According to r2SCAN+rVV10, a ZnO (110) slab, free-standing, with 10 cation monolayers, taken from bulk zinc blende (F-43m) ZnO (planes indexed in a 4.5 × 4.5 × 4.5 Å lattice, (2×2) surface mesh, loading of 3 HF/58 Å² on each face) (remark: not checked against measurements) has a surface stress along the cell's 6.43 Å edge (positive if tensile) of 2.17 N/m, a surface stress perpendicular to the cell's 6.43 Å edge (positive if tensile) of -0.22 N/m and a magnitude of the shear surface stress along the cell's 6.43 Å edge of 0.00 N/m.